Calculations on an O atom (bonded to 1 In, 1 Ga and 2 Zn; 3.59 Å from the defect) at an O vacancy (charge 0; the missing O was bonded to 1 In, 2 Ga and 1 Zn; nearest metals Ga at 1.8 Å, In at 1.8 Å, Zn at 2.5 Å, Ga at 2.5 Å and Ga at 3.5 Å) in amorphous phase of In-Ga-Zn-O with 3:2:1 cation stoichiometry with LAK on r2SCAN geometries (remark: such values missed their lab check; a learned potential made the glass; the sign means little, as η is near 1) yield a quadrupole coupling C_Q of ¹⁷O of 1.74 MHz.
Calculations on an O atom (bonded to 3 Ga; 2.47 Å from the defect) at an O vacancy with one H 2.1 Å away (charge -1; as H on metal; the missing O was bonded to 3 Ga; the metals nearest to the vacant site are Ga at 1.5 Å, Ga at 1.7 Å, Ga at 2.5 Å, Ga at 3.5 Å and Zn at 3.5 Å) in amorphous ternary oxide containing gallium and zinc in a mole ratio of 5 to 1 with LAK on r2SCAN geometries (remark: such values missed their lab check; a learned potential made the glass; metals trap two of the electrons; the sign means little, as η is near 1) yield a quadrupole coupling C_Q of ¹⁷O of -3.32 MHz.
With HSE06 on r2SCAN geometries, we obtain for an O atom (bonded to 2 Ga and 1 Zn; 3.35 Å from the defect) at an O vacancy holding one H (charge -1; as H on metal; the missing O was bonded to 1 Ga and 2 Zn; nearest metals Ga at 1.6 Å, Zn at 1.7 Å, Zn at 2.3 Å, Zn at 3.1 Å and Zn at 3.2 Å) in amorphous phase of In-Ga-Zn-O with 1:1:4 cation stoichiometry (remark: such values missed their lab check; a learned potential made the glass; metals trap two of the electrons, and in HSE06 such forms are almost never as stable as charge +1) a quadrupole coupling C_Q of ¹⁷O of 2.77 MHz.
With HSE06 on r2SCAN geometries, we obtain for an O atom (bonded to 2 Ga and 1 Zn; 3.03 Å from the defect) at interstitial H (charge -1; as H on metal; nearest metals Zn at 1.7 Å, Zn at 2.0 Å, In at 2.4 Å, In at 2.8 Å and Ga at 3.6 Å) in amorphous In-Ga-Zn oxide (In:Ga:Zn = 2:3:1) (remark: such values missed their lab check; a learned potential made the glass; usually not the lowest form at this charge; includes a lasting rearrangement of the glass) a quadrupole coupling C_Q of ¹⁷O of 4.62 MHz.
Calculations on an O atom (bonded to 3 In and 1 Ga at 2.07 to 2.19 Å) in amorphous In-Ga-Zn oxide (In:Ga:Zn = 1:2:1) (defect-free, quenched sample 7) with r2SCAN with semicore states (remark: such values missed their lab check; a learned potential made the glass) yield a quadrupole coupling C_Q of ¹⁷O of 2.28 MHz.
With r2SCAN meta-GGA, we obtain for an O atom (bonded to 4 In; 2.65 Å from the defect) at interstitial H (charge -1; as H on metal; nearest metals In at 1.8 Å, In at 1.9 Å, In at 2.9 Å, In at 3.0 Å and Ga at 3.7 Å) in amorphous ternary oxide containing indium and gallium in a mole ratio of 2 to 1 (remark: such values missed their lab check; a learned potential made the glass; usually not the lowest form at this charge) a quadrupole coupling C_Q of ¹⁷O of -2.08 MHz and a field-gradient asymmetry η of 0.34.
With LAK on r2SCAN geometries, we obtain for an O atom (bonded to 2 In and 1 Ga; to 3 In and 1 Ga without the defect; 2.59 Å from the defect) at an O vacancy (charge +2; the missing O was bonded to 2 In and 1 Ga; nearest metals Ga at 1.8 Å, In at 2.4 Å, In at 2.6 Å, Zn at 3.2 Å and In at 3.5 Å) in amorphous phase of In-Ga-Zn-O with 5:1:6 cation stoichiometry (remark: such values missed their lab check; a learned potential made the glass) a quadrupole coupling C_Q of ¹⁷O of -5.21 MHz.
With HSE06 on r2SCAN geometries, we obtain for an O atom (of a hydroxyl; neighbours Ga at 1.86 Å (which has 4 O), Ga at 1.97 Å (5 O); H at 0.968 Å; 0.97 Å from the defect) at interstitial H (charge -1; as a hydroxyl; nearest metals Ga at 2.4 Å, Ga at 2.4 Å, Ga at 2.9 Å, Ga at 3.3 Å and Ga at 3.4 Å) in amorphous Ga2O3 (remark: such values missed their lab check; a learned potential made the glass; metals trap two of the electrons; includes a lasting rearrangement of the glass) a quadrupole coupling C_Q of ¹⁷O of 7.46 MHz and a field-gradient asymmetry η of 0.73.
With HSE06 on r2SCAN geometries, we obtain for an O atom (bonded to 1 In and 3 Zn; 2.86 Å from the defect) at an O vacancy holding two H (charge +2; as one H on metal and a hydroxyl; the missing O was bonded to 2 In and 2 Zn; nearest metals Zn at 1.8 Å, In at 2.4 Å, In at 2.4 Å, Zn at 2.8 Å and Zn at 3.6 Å) in amorphous ternary oxide containing indium and zinc in a mole ratio of 1 to 5 (remark: such values missed their lab check; a learned potential made the glass) a quadrupole coupling C_Q of ¹⁷O of -3.23 MHz.
Calculations on an O atom (bonded to 1 Ga and 2 Zn; 2.77 Å from the defect) at an O vacancy (charge +2; the missing O was bonded to 2 Ga and 2 Zn; nearest metals Zn at 2.1 Å, Ga at 2.5 Å, Ga at 2.6 Å, Ga at 2.6 Å and Zn at 2.7 Å) in amorphous ternary oxide containing gallium and zinc in a mole ratio of 1 to 2 with r2SCAN meta-GGA (remark: such values missed their lab check; a learned potential made the glass) yield a quadrupole coupling C_Q of ¹⁷O of 3.22 MHz and a field-gradient asymmetry η of 0.75.
With r2SCAN meta-GGA, we obtain for an O atom (bonded to 3 Ga; 2.93 Å from the defect) at an O vacancy (charge 0; the missing O was bonded to 3 Ga; nearest metals Ga at 1.4 Å, Ga at 1.8 Å, Ga at 2.2 Å, Ga at 3.4 Å and Ga at 3.4 Å) in amorphous ternary oxide containing indium and gallium in a mole ratio of 1 to 5 (remark: such values missed their lab check; a learned potential made the glass) a quadrupole coupling C_Q of ¹⁷O of 5.38 MHz and a field-gradient asymmetry η of 0.51.
Calculations on an O atom (bonded to 2 In and 1 Ga at 1.82 to 2.17 Å) (the higher in coupling of 2 such) in amorphous ternary oxide containing indium and gallium in a mole ratio of 3 to 1 (non-defective cell, melt-quench realization 6) with r2SCAN with semicore states (remark: such values missed their lab check; a learned potential made the glass) yield a quadrupole coupling C_Q of ¹⁷O of 6.24 MHz.